First-principles data

* surface step Ru(p-cymene)(1,3-chd)* → Ru(cyclo[C(CH(CH2)(CH3))CHCHC(CH3)CHCH])(1,3-chd)* + H* on CO-precovered Ru(10-15) (5.9 CO nm⁻²), 1.69 nm² cell, chd: 1,3-cyclohexadiene, cymene: p-cymene: r²SCAN+rVV10//rev-vdW-DF2 (remark: the same calculation in rev-vdW-DF2 missed its lab check on clean surfaces' barriers; an adsorbate's ring lies on the surface, and has nearly left its metal) activation barrier from the adsorbed reactant 0.72 eV
* cleavage of fluorine from surface-bound AlHF, with AlH and F both staying adsorbed, on NiAl(100) terminated by aluminum: rev-vdW-DF2 (remark: this method missed its lab check) activation barrier from the adsorbed reactant 0.46 eV
* elementary step CH3CH(CH3)CH3* → CH3C(CH3)CH3* + H* at the Al/Ru-terminated (110) surface of RuAl: RPBE//rev-vdW-DF2 (remark: the reactant is unbound in this method, so this means little) activation barrier from the adsorbed reactant 1.21 eV
* SiCl2CH3* fragmentation step giving CH3* + SiCl2* on a Ti5Si3(0001) slab with an Si/Ti mixed termination: r²SCAN+rVV10//rev-vdW-DF2 (remark: the same calculation in rev-vdW-DF2 missed its lab check; run without spin, with rev-vdW-DF2's change with spin added; the program warned about an electronic state) activation barrier from the adsorbed reactant 1.92 eV
* cleavage of adsorbed HCHO to adsorbed HCO plus adsorbed H on Mo(110) precovered to 1.1 PhMe per nm², 1.75 nm² cell: rev-vdW-DF2 (remark: this method missed its lab check on clean surfaces' barriers) activation barrier from the adsorbed reactant 0.39 eV, reverse activation barrier from the separately adsorbed products 0.87 eV
* reaction IrCl(CO)3* → Ir(CO)3* + Cl* on Si-terminated IrSi(011) (axes b < a < c) precovered with 7.6 Cl per nm², 1.57 nm² cell: rev-vdW-DF2 (remark: this method missed its lab check on clean surfaces' barriers; a bond is so stretched that an adsorbate may be little more than its pieces; the layer rearranges into a higher form than its reference, and a lower one may exist; an adsorbed state may be short-lived; it may split as it lands; the barrier may be far too high, as the path may not begin at the reactant's lowest pose) activation barrier from the adsorbed reactant 0.85 eV
* dissociation step *SiBr(CH3)3 → *SiBr(CH3)2 + *CH3 on the (110) facet of W: optB88-vdW//rev-vdW-DF2 (remark: the same calculation in rev-vdW-DF2 missed its lab check; only an estimate, as no saddle converged; further bonds break past the saddle; the top lies below the separated reactants or products) activation barrier from the adsorbed reactant 0.59 eV, energy of the transition state relative to the gas-phase reactant -0.25 eV
* elementary step SiH2I2* → SiHI2* + H* on CoSi2(111) (Si termination) with acac pre-adsorbed at 3.4 per nm², 1.49 nm² cell, acac: acetylacetonate: r²SCAN+rVV10//rev-vdW-DF2 (remark: the same calculation in rev-vdW-DF2 missed its lab check on clean surfaces' barriers; the surface itself rearranges; the layer rearranges into a lower form than its reference; the layer has a lower arrangement that the search missed; counts from the reactant's rearranged layer; the top may be too high, as its layer is in a higher form than the reactant's) activation barrier from the adsorbed reactant 2.23 eV
* reaction Al(N(CH3)2)3* → Al(N(CH3)2)2* + N(CH3)2* on Al/Cu-terminated θ-CuAl2(101): r²SCAN+rVV10//rev-vdW-DF2 (remark: the same calculation in rev-vdW-DF2 missed its lab check) activation barrier from the adsorbed reactant 0.50 eV, energy of the transition state relative to the gas-phase reactant -2.20 eV
* reaction Rh(acac)(cod)* → Rh(CH3C(O)CHC(CH2)O)(cod)* + H* on Rh(111) precovered with 4.5 C2H5 per nm², 1.57 nm² cell, acac: acetylacetonate, cod: 1,5-cyclooctadiene: RPBE//rev-vdW-DF2 (remark: the reactant is unbound in this method, so this means little) activation barrier from the adsorbed reactant 1.78 eV
* dissociation of adsorbed SiH3N(CH3)2 into adsorbed SiH2N(CH3)2 and H on CH2CHCH2-precovered Co/Si-terminated CoSi(100) (3.4 CH2CHCH2/nm²), 1.17 nm² cell: RPBE//rev-vdW-DF2 (remark: an adsorbed state may be short-lived; it may split as it lands; the barrier may be too high, as the path starts above the reactants' lowest state; the layer rearranges into a higher form than its reference, and a lower one may exist; the reactant is unbound in this method, so this means little) activation barrier from the adsorbed reactant 0.52 eV
* O2* → 2 O* on Ir(100): RPBE//rev-vdW-DF2 (remark: it probably has a faster way to split) activation barrier from the adsorbed reactant 0.08 eV, energy of the transition state relative to the gas-phase reactant -1.24 eV